DFT results

Calculations on a (110)-oriented Cs$_{2}$LiBiO$_{3}$ surface in P2$_{1}$3 with DFT-r2SCAN yield a γ$_{surf}$ of 0.23 J m-2.